Relaxed structures from a DFT study of Ru on Pt's site at the 1/2⟨110⟩ 60° dislocation in Pt (Fm-3m)

They can include metastable forms and reference structures, such as a clean host or a free molecule. Learned potentials proposed many of the starting structures, and made any amorphous part.

The defect in the dipole's cell (Pt629Ru), relaxed in PBEsol with the first 423 atoms held:
630
Lattice="42.2779 0 -0.6929 1.1936 27.1104 0.6847 0 0 8.3149" pbc="T T T"
Pt 40.86 10.074 -0.264
Pt 42.398 12.442 -0.335
Pt 39.259 14.587 -0.259
Pt 14.929 1.365 -0.198
Pt 39.349 7.726 -0.17
Pt 36.134 9.88 -0.16
Pt 37.696 12.225 -0.211
Pt 41.211 3.319 -0.053
Pt 37.839 5.403 -0.083
Pt 34.557 14.402 -0.139
Pt 34.724 0.798 -0.013
Pt 39.685 1.034 0.012
Pt 36.293 3.096 -0.031
Pt 32.961 19.008 -0.016
Pt 28.44 18.987 0.079
Pt 30.981 21.285 0.077
Pt 6.497 8.136 0.16
Pt 23.827 19.183 0.162
Pt 19.104 19.406 0.208
Pt 25.807 21.382 0.175
Pt 20.867 21.591 0.25
Pt 27.601 23.53 0.167
Pt 3.283 10.302 0.276
Pt 32.673 23.462 0.268
Pt 22.611 23.738 0.27
Pt 1.832 7.935 0.397
Pt 3.902 3.552 0.641
Pt 0.425 5.613 0.55
Pt 34.325 25.638 0.584
Pt 2.385 1.282 0.67
Pt 5.384 5.79 0.67
Pt 7.409 1.505 0.841
Pt 36.349 21.351 0.757
Pt 37.831 23.591 0.782
Pt 42.799 23.824 0.782
Pt 39.347 25.862 0.753
Pt 41.306 21.53 0.872
Pt 39.896 19.208 1.022
Pt 40.049 12.33 1.115
Pt 41.607 14.702 1.062
Pt 38.444 16.842 1.143
Pt 12.444 1.446 1.191
Pt 9.064 3.68 1.159
Pt 41.734 7.829 1.162
Pt 38.498 9.97 1.181
Pt 35.341 12.139 1.224
Pt 36.91 14.479 1.191
Pt 14.135 3.605 1.255
Pt 40.266 5.507 1.277
Pt 10.762 5.854 1.346
Pt 36.963 7.631 1.253
Pt 13.284 8.148 1.343
Pt 33.757 16.672 1.294
Pt 35.228 19.006 1.259
Pt 37.2 0.908 1.405
Pt 42.171 1.156 1.377
Pt 38.747 3.204 1.353
Pt 8.763 8.133 1.436
Pt 30.706 18.963 1.42
Pt 2.049 26.11 1.411
Pt 7.009 26.345 1.436
Pt 10.299 10.499 1.458
Pt 11.866 12.784 1.473
Pt 13.451 15.044 1.499
Pt 8.742 15.061 1.545
Pt 15.062 17.283 1.539
Pt 10.327 17.362 1.539
Pt 26.149 19.072 1.509
Pt 7.154 19.589 1.536
Pt 28.346 21.308 1.51
Pt 3.893 21.74 1.505
Pt 8.726 21.892 1.52
Pt 30.121 23.47 1.534
Pt 5.439 24.047 1.453
Pt 5.625 10.413 1.583
Pt 7.17 12.741 1.56
Pt 4.032 14.919 1.631
Pt 5.595 17.263 1.58
Pt 21.477 19.298 1.577
Pt 2.381 19.417 1.591
Pt 16.719 19.502 1.596
Pt 11.931 19.631 1.558
Pt 33.658 21.317 1.557
Pt 23.322 21.483 1.603
Pt 13.566 21.857 1.617
Pt 25.098 23.625 1.606
Pt 10.327 24.161 1.561
Pt 4.186 8.041 1.68
Pt 0.937 10.184 1.742
Pt 2.468 12.557 1.679
Pt 0.869 17.07 1.684
Pt 18.426 21.693 1.653
Pt 20.14 23.853 1.695
Pt 15.229 24.049 1.711
Pt 11.971 26.372 1.709
Pt 16.908 26.219 1.792
Pt 2.878 5.714 1.933
Pt 1.406 3.435 2.005
Pt 35.275 23.471 2.022
Pt 4.893 1.414 2.082
Pt 36.84 25.73 2.113
Pt 41.839 25.987 2.124
Pt 6.46 3.672 2.175
Pt 40.326 23.708 2.189
Pt 42.273 19.314 2.337
Pt 38.853 21.428 2.261
Pt 42.398 12.442 2.437
Pt 40.791 16.959 2.449
Pt 9.943 1.492 2.474
Pt 40.859 10.074 2.507
Pt 39.259 14.587 2.513
Pt 37.541 19.102 2.509
Pt 14.929 1.365 2.573
Pt 8.079 5.824 2.644
Pt 39.349 7.726 2.602
Pt 36.134 9.88 2.612
Pt 37.696 12.225 2.561
Pt 34.557 14.402 2.632
Pt 36.102 16.73 2.608
Pt 36.293 3.096 2.741
Pt 41.211 3.319 2.719
Pt 11.615 3.668 2.662
Pt 37.839 5.403 2.688
Pt 13.394 5.828 2.683
Pt 34.724 0.798 2.759
Pt 39.685 1.034 2.783
Pt 11.017 8.177 2.773
Pt 12.629 10.482 2.798
Pt 14.214 12.732 2.826
Pt 32.961 19.008 2.756
Pt 30.98 21.285 2.848
Pt 2.986 23.939 2.84
Pt 4.534 26.236 2.789
Pt 6.497 8.136 2.932
Pt 7.97 10.47 2.898
Pt 9.519 12.784 2.899
Pt 15.803 14.967 2.87
Pt 11.096 15.078 2.904
Pt 17.423 17.193 2.923
Pt 7.96 17.331 2.938
Pt 12.695 17.344 2.923
Pt 28.44 18.987 2.851
Pt 23.827 19.183 2.934
Pt 4.767 19.512 2.939
Pt 9.541 19.634 2.925
Pt 25.807 21.382 2.947
Pt 1.466 21.637 2.916
Pt 6.312 21.83 2.886
Pt 11.142 21.902 2.95
Pt 27.601 23.53 2.939
Pt 7.883 24.131 2.87
Pt 9.486 26.403 2.935
Pt 3.283 10.302 3.048
Pt 4.817 12.664 3.001
Pt 6.387 15.004 2.968
Pt 3.231 17.173 3.01
Pt 19.104 19.406 2.98
Pt 14.325 19.58 2.967
Pt 20.867 21.591 3.021
Pt 15.994 21.783 3.035
Pt 32.672 23.462 3.04
Pt 22.611 23.738 3.042
Pt 12.779 24.121 3.044
Pt 1.679 14.814 3.077
Pt 17.681 23.958 3.103
Pt 1.832 7.935 3.169
Pt 14.443 26.308 3.173
Pt 0.425 5.613 3.322
Pt 2.385 1.282 3.441
Pt 3.902 3.552 3.412
Pt 5.385 5.79 3.442
Pt 34.325 25.638 3.356
Pt 36.348 21.351 3.529
Pt 39.347 25.862 3.524
Pt 7.409 1.505 3.613
Pt 41.306 21.53 3.643
Pt 37.831 23.591 3.554
Pt 42.799 23.824 3.553
Pt 41.607 14.702 3.833
Pt 39.896 19.208 3.794
Pt 9.064 3.68 3.931
Pt 41.734 7.829 3.933
Pt 40.049 12.33 3.886
Pt 38.444 16.842 3.915
Pt 12.444 1.446 3.963
Pt 14.135 3.605 4.027
Pt 40.266 5.507 4.048
Pt 36.963 7.631 4.025
Pt 38.498 9.97 3.953
Pt 35.341 12.139 3.996
Pt 36.91 14.479 3.962
Pt 35.228 19.006 4.031
Pt 42.171 1.156 4.149
Pt 38.747 3.204 4.125
Pt 10.763 5.854 4.118
Pt 13.284 8.148 4.114
Pt 33.757 16.672 4.065
Pt 37.2 0.908 4.177
Pt 8.763 8.133 4.208
Pt 10.299 10.499 4.23
Pt 11.866 12.784 4.245
Pt 30.706 18.963 4.192
Pt 5.439 24.047 4.225
Pt 2.049 26.11 4.182
Pt 7.009 26.345 4.208
Pt 7.17 12.741 4.331
Pt 13.451 15.044 4.271
Pt 8.742 15.061 4.316
Pt 15.062 17.283 4.311
Pt 10.327 17.362 4.311
Pt 26.149 19.072 4.281
Pt 21.477 19.298 4.349
Pt 7.153 19.589 4.308
Pt 11.931 19.631 4.33
Pt 28.345 21.308 4.282
Pt 33.657 21.317 4.329
Pt 3.893 21.74 4.277
Pt 8.726 21.892 4.292
Pt 30.12 23.47 4.306
Pt 10.327 24.161 4.332
Pt 5.625 10.413 4.355
Pt 2.468 12.557 4.45
Pt 4.032 14.919 4.403
Pt 5.595 17.263 4.352
Pt 2.381 19.417 4.362
Pt 16.719 19.502 4.367
Pt 23.322 21.483 4.375
Pt 18.426 21.693 4.425
Pt 13.566 21.857 4.389
Pt 25.097 23.625 4.377
Pt 4.186 8.041 4.452
Pt 0.937 10.184 4.514
Pt 0.869 17.07 4.456
Pt 20.14 23.853 4.467
Pt 15.229 24.049 4.482
Pt 11.971 26.372 4.48
Pt 16.908 26.219 4.564
Pt 2.878 5.714 4.705
Pt 1.406 3.435 4.777
Pt 35.275 23.471 4.794
Pt 4.894 1.414 4.854
Pt 6.46 3.672 4.947
Pt 36.84 25.729 4.884
Pt 41.839 25.987 4.895
Pt 38.853 21.428 5.033
Pt 40.325 23.708 4.96
Pt 42.273 19.314 5.109
Pt 9.943 1.492 5.246
Pt 42.398 12.442 5.208
Pt 40.791 16.959 5.22
Pt 14.929 1.365 5.345
Pt 40.859 10.074 5.279
Pt 37.696 12.225 5.332
Pt 39.259 14.587 5.284
Pt 37.541 19.102 5.281
Pt 11.615 3.668 5.433
Pt 8.079 5.824 5.416
Pt 39.349 7.726 5.373
Pt 36.134 9.88 5.384
Pt 34.557 14.402 5.404
Pt 36.102 16.73 5.38
Pt 34.724 0.798 5.53
Pt 36.293 3.096 5.513
Pt 41.211 3.319 5.491
Pt 37.839 5.403 5.46
Pt 13.394 5.828 5.455
Pt 11.017 8.177 5.545
Pt 32.961 19.008 5.528
Pt 39.685 1.034 5.555
Pt 12.629 10.482 5.569
Pt 14.214 12.732 5.597
Pt 15.803 14.967 5.641
Pt 28.44 18.987 5.622
Pt 30.98 21.285 5.62
Pt 2.986 23.939 5.612
Pt 7.883 24.131 5.642
Pt 4.534 26.236 5.56
Pt 6.497 8.136 5.703
Pt 7.97 10.47 5.67
Pt 9.519 12.784 5.67
Pt 6.387 15.004 5.739
Pt 11.096 15.078 5.675
Pt 17.423 17.193 5.695
Pt 7.96 17.331 5.71
Pt 12.695 17.344 5.695
Pt 23.827 19.183 5.705
Pt 4.767 19.512 5.711
Pt 9.541 19.634 5.697
Pt 14.325 19.58 5.739
Pt 25.806 21.382 5.718
Pt 1.465 21.637 5.688
Pt 6.312 21.83 5.658
Pt 11.142 21.902 5.722
Pt 27.6 23.529 5.711
Pt 9.486 26.403 5.706
Pt 3.283 10.302 5.819
Pt 4.817 12.664 5.772
Pt 1.679 14.814 5.848
Pt 3.231 17.173 5.782
Pt 19.104 19.406 5.751
Pt 20.867 21.591 5.793
Pt 15.994 21.783 5.807
Pt 32.672 23.462 5.812
Pt 22.61 23.738 5.813
Pt 12.779 24.121 5.815
Pt 1.832 7.935 5.94
Pt 17.68 23.958 5.875
Pt 14.443 26.308 5.944
Pt 0.425 5.613 6.093
Pt 34.325 25.638 6.127
Pt 2.385 1.282 6.213
Pt 3.902 3.552 6.184
Pt 5.385 5.79 6.213
Pt 36.348 21.351 6.3
Pt 37.831 23.591 6.326
Pt 42.799 23.824 6.325
Pt 39.347 25.862 6.296
Pt 7.409 1.505 6.384
Pt 41.306 21.53 6.415
Pt 41.607 14.702 6.605
Pt 39.896 19.208 6.565
Pt 12.444 1.446 6.735
Pt 9.064 3.68 6.702
Pt 41.734 7.829 6.705
Pt 38.498 9.97 6.725
Pt 40.049 12.33 6.658
Pt 36.91 14.479 6.734
Pt 38.444 16.842 6.686
Pt 14.135 3.605 6.798
Pt 40.266 5.507 6.82
Pt 36.963 7.631 6.797
Pt 35.341 12.139 6.768
Pt 33.757 16.672 6.837
Pt 35.228 19.006 6.802
Pt 37.2 0.908 6.948
Pt 42.171 1.156 6.921
Pt 38.747 3.204 6.897
Pt 10.762 5.854 6.889
Pt 13.284 8.148 6.886
Pt 8.763 8.133 6.98
Pt 10.299 10.499 7.002
Pt 11.866 12.784 7.017
Pt 13.451 15.044 7.042
Pt 30.706 18.962 6.963
Pt 3.893 21.74 7.048
Pt 5.439 24.047 6.996
Pt 2.049 26.11 6.954
Pt 7.009 26.345 6.979
Pt 5.625 10.413 7.126
Pt 7.17 12.741 7.103
Pt 8.742 15.061 7.088
Pt 5.595 17.263 7.123
Pt 15.062 17.283 7.083
Pt 10.327 17.362 7.083
Pt 26.149 19.072 7.053
Pt 21.477 19.298 7.12
Pt 2.381 19.417 7.134
Pt 16.719 19.502 7.139
Pt 7.153 19.589 7.08
Pt 11.931 19.631 7.101
Pt 28.345 21.308 7.054
Pt 33.657 21.317 7.101
Pt 23.322 21.483 7.147
Pt 8.726 21.892 7.063
Pt 30.12 23.47 7.078
Pt 25.097 23.625 7.149
Pt 10.327 24.161 7.104
Pt 4.186 8.041 7.224
Pt 2.468 12.557 7.222
Pt 4.032 14.919 7.174
Pt 0.869 17.07 7.227
Pt 18.426 21.693 7.196
Pt 13.566 21.857 7.16
Pt 20.14 23.853 7.239
Pt 0.937 10.184 7.286
Pt 15.229 24.049 7.254
Pt 16.908 26.219 7.336
Pt 11.971 26.372 7.252
Pt 1.406 3.435 7.549
Pt 2.878 5.714 7.477
Pt 4.893 1.414 7.625
Pt 35.275 23.471 7.566
Pt 6.46 3.672 7.718
Pt 40.325 23.708 7.732
Pt 36.84 25.729 7.656
Pt 41.839 25.987 7.667
Pt 38.853 21.428 7.804
Pt 42.273 19.314 7.88
Pt 9.943 1.492 8.018
Pt 40.791 16.959 7.992
Pt 37.541 19.102 8.053
Pt 11.615 3.668 8.205
Pt 8.079 5.824 8.187
Pt 13.393 5.828 8.227
Pt 36.102 16.73 8.152
Pt 11.017 8.177 8.317
Pt 12.629 10.482 8.341
Pt 4.533 26.236 8.332
Pt 7.97 10.47 8.442
Pt 14.214 12.732 8.369
Pt 9.519 12.784 8.442
Pt 15.803 14.967 8.413
Pt 11.096 15.078 8.447
Pt 6.312 21.83 8.429
Pt 2.986 23.939 8.384
Pt 7.883 24.131 8.414
Pt 4.817 12.664 8.544
Pt 6.387 15.004 8.511
Pt 17.423 17.193 8.467
Pt 7.96 17.331 8.482
Pt 12.695 17.344 8.467
Pt 4.767 19.512 8.483
Pt 9.541 19.634 8.468
Pt 14.325 19.58 8.511
Pt 1.465 21.637 8.46
Pt 11.142 21.902 8.493
Pt 9.485 26.403 8.478
Pt 1.679 14.814 8.62
Pt 3.231 17.173 8.554
Pt 15.994 21.783 8.578
Pt 17.68 23.958 8.647
Pt 12.779 24.121 8.587
Pt 14.443 26.308 8.716
Pt 24.828 0.918 -0.366
Pt 29.76 0.769 -0.283
Pt 19.886 1.14 -0.293
Pt 26.498 3.098 -0.278
Pt 28.156 5.288 -0.188
Pt 23.303 5.441 -0.227
Pt 31.402 2.981 -0.138
Pt 33.004 5.25 -0.097
Pt 29.79 7.509 -0.134
Pt 25.01 7.638 -0.148
Pt 34.578 7.553 -0.113
Pt 31.401 9.776 -0.118
Pt 26.67 9.858 -0.124
Pt 28.279 12.096 -0.079
Pt 32.986 12.08 -0.123
Pt 29.862 14.355 -0.053
Pt 23.58 12.263 -0.049
Pt 25.168 14.492 0.009
Pt 31.428 16.641 -0.038
Pt 20.491 14.74 0.06
Pt 26.767 16.725 0.053
Pt 22.111 16.963 0.12
Pt 29.292 25.69 0.234
Pt 24.327 25.875 0.279
Pt 19.376 26.112 0.375
Pt 27.289 0.833 1.025
Pt 22.36 1.025 1.049
Pt 17.411 1.26 1.143
Pt 24.055 3.185 1.098
Pt 28.951 3.02 1.153
Pt 19.13 3.397 1.153
Pt 30.588 5.238 1.244
Pt 25.726 5.384 1.185
Pt 20.876 5.548 1.177
Pt 15.931 5.752 1.247
Pt 27.378 7.561 1.24
Pt 22.653 7.731 1.23
Pt 32.246 0.74 1.261
Pt 33.848 3.011 1.325
Pt 35.419 5.312 1.308
Pt 32.186 7.506 1.269
Pt 17.904 7.951 1.26
Pt 29.03 9.79 1.269
Pt 33.767 9.81 1.255
Pt 24.313 9.916 1.276
Pt 19.616 10.172 1.3
Pt 30.63 12.06 1.29
Pt 25.924 12.157 1.321
Pt 32.209 14.356 1.293
Pt 14.958 10.408 1.368
Pt 21.237 12.393 1.357
Pt 16.559 12.637 1.41
Pt 27.513 14.398 1.367
Pt 22.83 14.611 1.421
Pt 29.096 16.654 1.395
Pt 18.15 14.861 1.466
Pt 24.441 16.835 1.476
Pt 19.773 17.084 1.526
Pt 26.806 25.772 1.622
Pt 31.791 25.649 1.723
Pt 21.85 25.994 1.715
Pt 24.827 0.92 2.405
Pt 29.759 0.768 2.488
Pt 19.886 1.139 2.478
Pt 26.502 3.098 2.491
Pt 21.603 3.288 2.502
Pt 23.328 5.466 2.55
Pt 31.404 2.98 2.635
Pt 16.64 3.509 2.587
Pt 28.167 5.279 2.581
Pt 18.417 5.652 2.591
Pt 29.791 7.506 2.637
Ru 25.012 7.637 2.601
Pt 20.261 7.839 2.618
Pt 26.653 9.825 2.649
Pt 32.985 12.08 2.648
Pt 33.004 5.25 2.675
Pt 34.575 7.553 2.657
Pt 15.578 8.061 2.684
Pt 31.399 9.776 2.654
Pt 21.952 10.052 2.665
Pt 17.286 10.294 2.717
Pt 28.274 12.083 2.692
Pt 23.579 12.262 2.722
Pt 29.862 14.355 2.719
Pt 31.428 16.643 2.734
Pt 18.899 12.519 2.769
Pt 25.169 14.489 2.781
Pt 20.492 14.74 2.832
Pt 26.767 16.724 2.824
Pt 22.112 16.961 2.891
Pt 29.29 25.692 3.004
Pt 24.326 25.877 3.05
Pt 19.374 26.111 3.147
Pt 27.289 0.833 3.798
Pt 22.36 1.025 3.82
Pt 17.409 1.26 3.915
Pt 28.952 3.019 3.928
Pt 24.054 3.183 3.868
Pt 19.127 3.396 3.923
Pt 25.726 5.379 3.927
Pt 20.873 5.546 3.946
Pt 32.246 0.739 4.033
Pt 30.587 5.238 4.019
Pt 15.931 5.752 4.018
Pt 32.186 7.506 4.041
Pt 27.378 7.556 3.986
Pt 22.65 7.725 3.974
Pt 17.903 7.95 4.032
Pt 29.029 9.789 4.04
Pt 33.767 9.81 4.026
Pt 24.313 9.912 4.023
Pt 33.847 3.012 4.096
Pt 35.419 5.312 4.08
Pt 19.616 10.171 4.075
Pt 14.959 10.408 4.14
Pt 30.63 12.059 4.059
Pt 25.925 12.156 4.091
Pt 21.238 12.391 4.13
Pt 27.513 14.398 4.137
Pt 32.209 14.356 4.065
Pt 16.559 12.637 4.182
Pt 22.83 14.61 4.193
Pt 18.15 14.861 4.238
Pt 29.096 16.654 4.166
Pt 24.441 16.835 4.247
Pt 19.772 17.084 4.297
Pt 26.805 25.771 4.393
Pt 31.791 25.649 4.494
Pt 21.849 25.994 4.487
Pt 24.828 0.918 5.177
Pt 29.76 0.768 5.261
Pt 19.885 1.14 5.25
Pt 26.499 3.096 5.262
Pt 21.592 3.279 5.273
Pt 23.3 5.438 5.322
Pt 25.011 7.631 5.349
Pt 31.402 2.981 5.408
Pt 16.638 3.509 5.359
Pt 33.004 5.25 5.447
Pt 28.157 5.286 5.35
Pt 18.414 5.652 5.362
Pt 29.79 7.509 5.407
Pt 34.578 7.553 5.428
Pt 20.259 7.835 5.388
Pt 31.401 9.776 5.425
Pt 26.669 9.855 5.425
Pt 21.96 10.044 5.434
Pt 32.986 12.08 5.419
Pt 15.575 8.06 5.454
Pt 17.286 10.294 5.489
Pt 28.279 12.094 5.464
Pt 23.581 12.262 5.491
Pt 18.9 12.518 5.542
Pt 29.861 14.354 5.49
Pt 31.428 16.641 5.505
Pt 25.168 14.492 5.552
Pt 20.491 14.74 5.603
Pt 26.767 16.726 5.595
Pt 22.111 16.963 5.662
Pt 29.291 25.69 5.774
Pt 24.326 25.876 5.822
Pt 19.375 26.112 5.918
Pt 27.292 0.824 6.569
Pt 22.359 1.021 6.592
Pt 24.05 3.175 6.64
Pt 17.408 1.259 6.687
Pt 28.945 3.022 6.698
Pt 19.121 3.395 6.696
Pt 25.729 5.36 6.712
Pt 20.863 5.543 6.719
Pt 32.246 0.739 6.804
Pt 30.584 5.242 6.789
Pt 15.93 5.752 6.79
Pt 32.193 7.507 6.812
Pt 27.397 7.562 6.771
Pt 22.632 7.724 6.759
Pt 17.895 7.949 6.804
Pt 29.036 9.796 6.812
Pt 33.768 9.811 6.798
Pt 24.311 9.935 6.808
Pt 19.619 10.167 6.844
Pt 30.633 12.061 6.832
Pt 32.209 14.357 6.836
Pt 33.847 3.011 6.868
Pt 35.418 5.313 6.851
Pt 14.959 10.407 6.912
Pt 25.926 12.169 6.863
Pt 21.241 12.39 6.901
Pt 27.513 14.405 6.909
Pt 29.097 16.655 6.938
Pt 16.559 12.637 6.954
Pt 22.828 14.617 6.965
Pt 18.15 14.861 7.01
Pt 24.441 16.837 7.019
Pt 19.773 17.084 7.069
Pt 26.805 25.77 7.164
Pt 31.79 25.649 7.267
Pt 21.849 25.993 7.258
Pt 21.593 3.281 8.045
Pt 16.639 3.509 8.131
Pt 18.415 5.653 8.135
Pt 20.261 7.837 8.162
Pt 15.575 8.061 8.229
Pt 21.96 10.046 8.21
Pt 17.286 10.294 8.26
Pt 18.899 12.518 8.311

The defect in the perfect supercell (Pt242Ru), relaxed in PBEsol with the first 39 atoms held:
243
Lattice="21.6026 0 1.3858 12.0015 20.3671 1.3858 0 0 8.3149" pbc="T T T"
Pt 7.201 6.789 1.386
Pt 8.801 9.052 1.386
Pt 8.001 4.526 2.772
Pt 9.601 6.789 2.772
Pt 6.401 9.052 2.772
Pt 11.201 9.052 2.772
Pt 17.602 11.315 2.772
Pt 22.403 11.315 2.772
Pt 19.202 13.578 2.772
Pt 20.803 15.841 2.772
Pt 7.201 6.789 4.157
Pt 8.801 9.052 4.157
Pt 20.002 11.315 4.157
Pt 24.803 11.315 4.157
Pt 21.603 13.578 4.157
Pt 8.001 4.526 5.543
Pt 9.601 6.789 5.543
Pt 6.401 9.052 5.543
Pt 11.201 9.052 5.543
Pt 17.602 11.315 5.543
Pt 22.403 11.315 5.543
Pt 19.202 13.578 5.543
Pt 20.803 15.841 5.543
Pt 7.201 6.789 6.929
Pt 8.801 9.052 6.929
Pt 20.002 11.315 6.929
Pt 24.803 11.315 6.929
Pt 21.603 13.578 6.929
Pt 8.001 4.526 8.315
Pt 9.601 6.789 8.315
Pt 6.401 9.052 8.315
Pt 11.201 9.052 8.315
Pt 17.602 11.315 8.315
Pt 22.403 11.315 8.315
Pt 19.202 13.578 8.315
Pt 20.803 15.841 8.315
Pt 20.002 11.315 9.701
Pt 24.803 11.315 9.701
Pt 21.603 13.578 9.701
Pt 2.392 0 1.383
Pt 7.203 0 1.385
Pt 12.007 0.001 1.386
Pt 16.831 -0.002 1.376
Pt 18.413 2.236 1.372
Pt 3.999 2.26 1.386
Pt 8.802 2.264 1.386
Pt 13.604 2.262 1.388
Pt 5.6 4.525 1.386
Pt 10.402 4.526 1.387
Pt 15.204 4.525 1.388
Pt 12.002 6.788 1.386
Pt 16.803 6.785 1.386
Pt 13.601 9.052 1.386
Pt 10.401 11.317 1.386
Pt 15.202 11.315 1.386
Pt 12 13.582 1.387
Pt 13.601 15.842 1.387
Pt 19.204 0.001 2.749
Pt 4.805 0 2.771
Pt 9.602 0 2.771
Pt 14.412 0 2.772
Pt 1.602 2.263 2.772
Pt 6.401 2.263 2.772
Pt 11.204 2.262 2.773
Pt 16.01 2.258 2.772
Pt 20.807 2.268 2.775
Pt 3.202 4.525 2.772
Pt 12.804 4.524 2.773
Pt 17.605 4.517 2.77
Pt 22.404 4.527 2.771
Pt 4.801 6.788 2.772
Pt 14.403 6.788 2.772
Pt 19.201 6.786 2.771
Pt 24.003 6.788 2.772
Pt 16.002 9.053 2.771
Pt 20.802 9.051 2.771
Pt 25.603 9.051 2.772
Pt 8.002 11.316 2.772
Pt 12.802 11.314 2.771
Pt 27.204 11.315 2.772
Pt 9.603 13.581 2.773
Pt 14.401 13.579 2.772
Pt 24.004 13.579 2.772
Pt 28.805 13.581 2.772
Pt 11.199 15.849 2.771
Pt 16 15.842 2.773
Pt 25.607 15.843 2.771
Pt 30.406 15.848 2.773
Pt 12.796 18.109 2.769
Pt 17.602 18.104 2.772
Pt 22.405 18.105 2.772
Pt 27.212 18.108 2.772
Pt 31.996 18.13 2.76
Pt 2.391 0 4.158
Pt 7.202 0 4.159
Pt 11.998 0 4.158
Pt 21.595 0.004 4.158
Pt 3.998 2.26 4.158
Pt 8.802 2.263 4.158
Pt 13.607 2.259 4.159
Pt 18.409 2.258 4.158
Pt 5.6 4.525 4.158
Pt 10.402 4.526 4.158
Pt 15.208 4.524 4.158
Pt 20.003 4.529 4.158
Pt 12.002 6.788 4.158
Pt 16.8 6.793 4.157
Pt 21.602 6.79 4.158
Pt 13.602 9.05 4.158
Pt 18.402 9.051 4.157
Pt 23.203 9.052 4.158
Pt 10.401 11.316 4.158
Pt 15.201 11.316 4.158
Pt 12.004 13.574 4.158
Pt 16.801 13.579 4.158
Pt 26.404 13.578 4.157
Pt 13.597 15.845 4.158
Pt 18.402 15.841 4.157
Pt 23.204 15.842 4.157
Pt 28.003 15.839 4.158
Pt 15.199 18.109 4.157
Pt 20.003 18.104 4.157
Pt 24.806 18.108 4.158
Pt 29.601 18.099 4.163
Pt 4.796 -0.001 5.543
Pt 9.6 0 5.544
Pt 14.411 0 5.548
Pt 1.593 2.26 5.544
Pt 6.399 2.262 5.544
Pt 11.203 2.263 5.544
Pt 16.01 2.257 5.548
Pt 20.805 2.268 5.539
Pt 3.198 4.524 5.545
Pt 12.804 4.524 5.543
Pt 17.606 4.517 5.545
Pt 22.404 4.528 5.543
Pt 4.801 6.788 5.543
Pt 14.403 6.788 5.543
Pt 19.201 6.786 5.544
Pt 24.003 6.788 5.544
Pt 16.002 9.053 5.544
Pt 20.802 9.051 5.544
Pt 25.603 9.052 5.543
Pt 8.002 11.316 5.544
Pt 12.802 11.313 5.545
Pt 27.204 11.315 5.543
Pt 9.603 13.582 5.545
Pt 14.401 13.579 5.543
Pt 24.003 13.579 5.543
Pt 28.805 13.577 5.544
Pt 11.199 15.849 5.546
Pt 16 15.842 5.542
Pt 25.602 15.842 5.544
Pt 30.404 15.84 5.545
Pt 12.795 18.109 5.546
Pt 17.601 18.105 5.543
Pt 22.404 18.104 5.543
Pt 27.201 18.103 5.544
Pt 31.998 18.11 5.543
Pt 28.811 20.363 5.547
Pt 19.202 -0.001 5.568
Pt 7.201 -0.001 6.929
Pt 12.005 0.001 6.929
Pt 21.576 0 6.941
Pt 18.412 2.236 6.942
Pt 3.996 2.26 6.929
Pt 8.801 2.263 6.93
Pt 13.602 2.263 6.929
Pt 5.599 4.524 6.929
Pt 10.402 4.525 6.929
Pt 15.203 4.525 6.928
Pt 20.001 4.518 6.93
Pt 12.002 6.788 6.929
Pt 16.803 6.785 6.928
Pt 21.602 6.786 6.93
Pt 18.402 9.05 6.929
Pt 13.601 9.052 6.929
Pt 23.202 9.051 6.929
Pt 10.402 11.317 6.93
Pt 15.202 11.315 6.929
Pt 12.001 13.581 6.929
Pt 16.801 13.579 6.929
Pt 26.404 13.579 6.93
Pt 13.601 15.842 6.929
Pt 18.402 15.841 6.929
Pt 23.204 15.842 6.93
Pt 28.003 15.84 6.93
Pt 15.201 18.105 6.927
Pt 20.003 18.103 6.929
Pt 24.806 18.107 6.93
Pt 29.6 18.1 6.928
Pt 4.799 -0.001 8.315
Pt 9.603 0.001 8.315
Pt 14.412 0.002 8.316
Ru 19.204 -0.002 8.316
Pt 20.784 2.238 8.314
Pt 1.593 2.259 8.314
Pt 6.399 2.262 8.315
Pt 11.203 2.262 8.316
Pt 16 2.265 8.316
Pt 3.198 4.524 8.314
Pt 12.803 4.526 8.316
Pt 17.604 4.516 8.315
Pt 22.397 4.517 8.315
Pt 4.801 6.788 8.315
Pt 14.403 6.789 8.315
Pt 19.202 6.784 8.315
Pt 24.004 6.79 8.315
Pt 16.003 9.051 8.315
Pt 20.802 9.05 8.315
Pt 25.604 9.053 8.315
Pt 8.002 11.317 8.315
Pt 12.801 11.316 8.316
Pt 27.204 11.316 8.315
Pt 9.602 13.583 8.316
Pt 14.401 13.578 8.315
Pt 24.003 13.579 8.315
Pt 28.805 13.581 8.316
Pt 16.002 15.841 8.315
Pt 25.606 15.843 8.316
Pt 11.2 15.851 8.316
Pt 30.405 15.85 8.318
Pt 12.805 18.102 8.315
Pt 17.602 18.105 8.314
Pt 22.405 18.105 8.315
Pt 27.211 18.108 8.316
Pt 31.995 18.129 8.329
Pt 14.392 20.364 8.315
Pt 28.832 20.365 8.331
Pt 21.576 0 9.687
Pt 20.001 4.518 9.7
Pt 21.602 6.786 9.7
Pt 18.402 9.05 9.7
Pt 23.203 9.052 9.701
Pt 16.801 13.579 9.701
Pt 26.403 13.577 9.701
Pt 18.402 15.841 9.701
Pt 23.205 15.842 9.701
Pt 28.009 15.848 9.702
Pt 15.202 18.104 9.701
Pt 20.004 18.104 9.701
Pt 24.808 18.107 9.701
Pt 29.622 18.128 9.703
